Sn$_{6}$S$_{2}$SeTe$_{3}$ (space group C2/m), (0 1 0) surface plane, 12.9 Å film / DFT-PBEsol / surface formation energy 0.32 J/m²
RuPtNi$_{2}$Al$_{2}$ (space group P4mm), (1 1 0) surface plane, 7.9 Å film / DFT (r2SCAN) / surface formation energy 1.94 J/m²
ScInAl (space group P$\bar{6}$m2), (11$\bar{2}$0) surface plane, 9.3 Å film / hybrid DFT (HSE06) (remark: doubtful: it includes the strain energy of another functional's geometry) / surface formation energy 0.91 J/m²
Sr$_{2}$CaIn$_{2}$As$_{4}$ (space group C2/m), (1 1 0) surface plane, 8.1 Å film / MACE-MPA-0 (machine-learned potential) / surface formation energy 0.58 J/m²
HfZrBi (space group I4mm), (1 1 0) surface plane, 10.6 Å film / DFT (r2SCAN) / surface formation energy 1.26 J/m²
BaIrRhCu (space group R3m), (11$\bar{2}$0) surface plane, 6.5 Å film / DFT-PBEsol / surface formation energy 1.49 J/m²
Ti3CoSi2 (space group Pnnm), (100) surface, 12.6 Å film / DFT-PBEsol / surface formation energy 2.51 J/m²
LaPdZnGe$_{2}$ (space group I$\bar{4}$m2), (1 0 0) surface plane, 8.4 Å film / DFT (r2SCAN) / surface formation energy 1.27 J/m²
Pb$_{2}$Sn$_{2}$S$_{3}$Se (space group P4mm), (1 1 0) surface plane, 14.7 Å film / SCAN (remark: doubtful: it includes the strain energy of another functional's geometry) / surface formation energy 0.20 J/m²
Mg$_{2}$Si (space group P$\bar{6}$2m), (10$\bar{1}$0) surface plane, 6.1 Å film / hybrid DFT (HSE06) (remark: doubtful: it includes the strain energy of another functional's geometry) / surface formation energy 1.02 J/m²
Hf$_{2}$PtGa$_{2}$ (space group C2/m), (0 0 1) surface plane, 8.6 Å film / WC (remark: doubtful: it includes the strain energy of another functional's geometry) / surface formation energy 1.91 J/m²
Ca$_{3}$ZnAl$_{3}$Sn$_{2}$ (space group P$\bar{6}$2m), (10$\bar{1}$0) surface plane, 18.8 Å film / r²SCAN+SOC (remark: doubtful: it includes the strain energy of another functional's geometry) / surface formation energy 0.81 J/m²
Hf$_{4}$TiN$_{5}$ (space group I4/m), (1 0 0) surface plane, 14.1 Å film / DFT (r2SCAN) / surface formation energy 2.11 J/m²
Pd$_{4}$Au (space group Immm), (0 0 1) surface plane, 20.8 Å film / vdW-DF-cx (remark: doubtful: it includes the strain energy of another functional's geometry) / surface formation energy 2.21 J/m²
Y$_{2}$BiTe (space group R$\bar{3}$m), (11$\bar{2}$0) surface plane, 8.7 Å film / MACE-MPA-0 (machine-learned potential) / surface formation energy 0.68 J/m²
VRu$_{3}$ (space group Pm$\bar{3}$m), (1 1 1) surface plane, 6.5 Å film / DFT-PBEsol / surface formation energy 2.68 J/m²
MgHgZn$_{2}$Te$_{4}$ (space group P3m1), (11$\bar{2}$0) surface plane, 11.0 Å film / PET-OMat-S+D3(BJ) (machine-learned potential) / surface formation energy 0.34 J/m²
Ag$_{2}$HgGeS$_{3}$Te (space group Cm), (0 1 0) surface plane, 8.0 Å film / mBEEF (remark: doubtful: it includes the strain energy of another functional's geometry) / surface formation energy 0.15 J/m²
δ-TiH$_{2}$, (1 1 1) surface plane, 12.6 Å film / DFT-PBEsol / surface formation energy 1.54 J/m²
HfZrSbAs (space group P-6m2), (11-20) surface, 7.7 Å film / hybrid DFT (HSE06) (remark: doubtful: it includes the strain energy of another functional's geometry) / surface formation energy 1.48 J/m²
Hf$_{2}$NbGe (space group P4/mmm), (1 1 0) surface plane, 4.9 Å film / DFT (r2SCAN) / surface formation energy 1.81 J/m²
LaFeCN (space group P4/nmm), (100) surface, 7.2 Å film / hybrid DFT (HSE06) (remark: doubtful: it includes the strain energy of another functional's geometry) / surface formation energy 1.73 J/m²
cubic double perovskite Ba$_{2}$YMoO$_{6}$, (1 1 0) surface plane, 11.8 Å film / DFT-PBEsol / surface formation energy 1.26 J/m²
In$_{4}$GeS$_{3}$ (space group Pmmn), (1 0 0) surface plane, 8.3 Å film / DFT (LDA) (remark: doubtful: it includes the strain energy of another functional's geometry) / surface formation energy 0.52 J/m²